Calculated properties

1. cubic inverse perovskite Sr3SiO: revTPSS energy of formation -1.37 eV per atom